MnSiTe3 [R-3] was studied in r²SCAN, where its total magnetic moment per atom equals 0.80 μ_B/atom. Within DFT-LDA, Ga₃Cu₆Zr₁₇Sc₂Si₂₅S₄ [Amm2, no. 38] is found to have a K0 of 133 GPa. Ba6Mn5Cr2O3(PO4)(P2O7)5 [P1] was studied in r²SCAN+U, where its cell volume per atom equals 13.4 Å^3/atom. Within r²SCAN, W₆TaKSi₆N₁₈ [C2/m, no. 12] is found to have a ρ of 7.76 g/cc, an energy relative to competing phases of -28 meV atom⁻¹ and a cohesion energy of 6.35 eV atom⁻¹. Within r²SCAN, Pd₂Y [I4/mmm, no. 139] is found to have a K0 of 110 GPa. NbCsTeO₆ [Ima2, no. 46] was studied in HSE, where its calculated energy gap equals 4.24 eV. ScBi₂YO₈(211̄) surface [P2/c, no. 13] was studied in r²SCAN+rVV10, where its E_vac − E_CBM (semilocal DFT) equals 6.07 eV and its ionization potential (semilocal DFT) equals 7.60 eV. Within GGA-PBEsol, Ca₃Sr [Pm3̄m, no. 221] is found to have an enthalpy of formation of 0.01 eV atom⁻¹. SnPbP₄N₈(010) surface [Cm, no. 8] was studied in r²SCAN+rVV10, where its work function equals 5.31 eV. AlInSb₂ [P4̄m2, no. 115] was studied in r²SCANh, where its total magnetic moment per atom equals 0.00 μ_B/atom. Ba12Zn12ZrTiS28 [I4/m] was studied in HSEsol, where its cell volume per atom equals 23.6 Å^3/atom. Be24C9N4 [I4/m] was studied in HSE, where its calculated energy gap equals 2.48 eV.